Simulation summary

Formula & Space group & System & Theory & Remark & log10 of the equilibrium concentration of dissolved Cl in atoms per host atom at 100 °C & log10 of the equilibrium concentration of dissolved Cl in atoms per host atom at 400 °C & log10 of the equilibrium concentration of dissolved Cl in atoms per host atom at 800 °C \\
\hline
orthorhombic Ni2Si & Pnma & interstitial Cl atom (Cl_i), under 1 bar of Cl2, if no compound forms & PBEsol on rescaled r2SCAN geometries & not checked against measurements; the small cell strains the interstitial, raising its energy & -82.4 & -47.9 & -31.9 \\
HfN & Fm-3m & interstitial Cl, Cl takes a site of N and pushes that atom out, under 1 bar each of HCl and H2, if no compound forms & RPBE on rescaled r2SCAN geometries & not checked against measurements; the small cell strains the interstitial, raising its energy & -117.6 & -67.4 & -44.0 \\
orthorhombic Mo2C & Pbcn & interstitial Cl atom (Cl_i), under 1 bar each of HCl and H2, if no compound forms & r2SCAN+rVV10 on rescaled r2SCAN geometries & not checked against measurements; the lowest interstitial has a host atom off its site, which may take a high barrier to reach; in the undisturbed crystal it would dissolve less, bind to vacancies more strongly and perhaps move faster & -82.6 & -48.2 & -32.2 \\